Computed values

Compound  Symmetry  Method  Average Sr nearest-neighbor distance [angstrom]  Average Ba nearest-neighbor distance [angstrom]
monoclinic BaSrMg4Ti4O14  Cm, monoclinic  HSE06  2.518  2.687